Calculated properties

slab model of the cubic ZrO2 (110) surface (Fm-3m, free-standing, 8 cation layers), 3 H2O adsorbed on each surface per 36 Å² cell / r²SCAN+rVV10 (remark: not checked against measurements; the film left that phase as it relaxed, and what it became depends on the search) / excess normal force per unit width per face along the 5.08 Å cell edge (positive in tension): -1.85 N/m / excess in-plane normal force per unit width per face perpendicular to the 5.08 Å cell edge (positive in tension): -0.96 N/m / per-face excess shear stress magnitude along the 5.08 Å cell vector: 0.02 N/m
gas-phase reaction Y(OMe)3 + H2O → Y(OH)(OMe)2 + MeOH / ωB97M-V//PBE0-D3(BJ) (remark: not checked against measurements) / reaction enthalpy at 298 K: 3.9 kJ mol⁻¹ / Gibbs free energy change of the reaction at 298 K and 1 bar: 3 kJ mol⁻¹ / Gibbs free energy change of the reaction at 500 K and 1 bar: 0.0 kJ mol⁻¹ / Gibbs free energy change of the reaction at 700 K and 1 bar: -3 kJ mol⁻¹
cubic Ta [Im-3m], constant hydrostatic P = 4 GPa, tension ∥ [100], other σ_ij relaxed, σ and ε referenced to the state under P alone / PBEsol / true tensile stress σ at ε = 1%: 1.68 GPa / true tensile stress σ at ε = 2.5%: 4.15 GPa / true tensile stress σ at ε = 5%: 7.74 GPa / true tensile stress σ at ε = 7.5%: 10.5 GPa / true tensile stress σ at ε = 10%: 13.0 GPa / true tensile stress σ at ε = 12.5%: 14.9 GPa
the gas-phase dissociation NbF4⁺ → NbF3⁺ + F / ωB97M-V//ωB97X-D3(BJ) (remark: not checked against measurements) / 0 K dissociation energy: 5.77 eV
D022 Al3Nb(112) / 2.4 O atoms per nm² / D022 Al3Nb(112) junction, stacking from bottom to top, close-packed rows parallel, leads aligned / r²SCAN + Landauer transport (remark: this method missed its lab check on sharp joins of pure metals; an idealized interface; sensitive to the cell, as the crystal has few channels) / resistance-area product: 7.10 fΩ m² / average electron reflection coefficient: 41.6 % / Landauer G/A: 0.05860 ×10¹⁵ S/m²
atom of phosphorus in place of silicon at the coincidence boundary between (0001)-oriented titanium and the Si-terminated (111) face of CoSi2, substituting on the most open Si site, one solute atom per 0.86 nm², matched at 7:12 surface cells, rotated by 10.9°, Ti strained by -2.2% and -2.2% / r2SCAN (remark: not checked against measurements; an idealized interface, with no sites tried inside the Ti; the partner has distorted; the host has moments that may be an artifact; the interface was relaxed in a higher electronic state) / ΔE_seg from a substitutional site in bulk CoSi2 (negative = attractive): 0.14 eV
wet-etch step in which aqueous F⁻ together with NH4⁺ breaks the Si-O bond of Si(OSiH3)(OH)2-OSiH3 (cluster model for SiO2), associative reaction path, 1 M etchant as a preformed complex, 3 added explicit waters / LC-ωPBE-D3(BJ)/SMD//B3LYP-D4 (remark: this method missed its lab check; the change with temperature is unreliable) / log10(k_Eyring/s⁻¹) per bond at 80 °C with 1 mol/L pre-associated etchant: 0.5
β-Ga2O3 [C2/m], interstitial N, charge +2, C1 symmetry / PBEsol at r²SCAN's lattice / minimum N-O bond distance at the defect site: 1.296 angstrom
SiO2 (amorphous, dried, strained and exposed Si, free OH: 1.4/nm²), C atom (bonded to 2 H and 2 C; C-C 1.51 to 1.53 Å) of intact adsorbed BuOH, adsorbate coverage of 0.69 per nm² / PBEsol ΔSCF on r²SCAN+rVV10 geometries (remark: its lab check passed, but had no case like this; one small patch, and a learned potential made the glass; the surface is metastable, as it has a lower form) / C 1s core ionization energy (relative to the vacuum level of the surface with no adsorbate, calibrated using one experimental peak): 291.47 eV
sphalerite-structure AlN:(B,Y) with 12.5 at.% B and 12.5 at.% Y relative to all cations, zero stress, one Al36B6Y6N48 special quasirandom structure (SQS) / r²SCAN+rVV10 (remark: not checked against measurements) / energy relative to the wurtzite phase: 48.7 meV per formula unit
CH3NH2 adsorbed on Si-terminated ZrSi2(021) (axes c < a < b) / r²SCAN+rVV10//rev-vdW-DF2 (remark: the same calculation in rev-vdW-DF2 missed its lab check on binding energies) / harmonic Gibbs free energy of adsorption at 10 Pa and 200 °C: 0.14 eV / harmonic Gibbs free energy of adsorption at 10 Pa and 300 °C: 0.39 eV / harmonic Gibbs free energy of adsorption at 10 Pa and 400 °C: 0.63 eV
loss of H from the side group of cyclo[C(C(CH)(CH3))CHCHC(CH2)CHCH]* to the surface, giving cyclo[C(C(C)(CH3))CHCHC(CH2)CHCH]* + H*, on Ru(0001) / rev-vdW-DF2 (remark: this method missed its lab check) / activation energy from the adsorbed reactant: 0.26 eV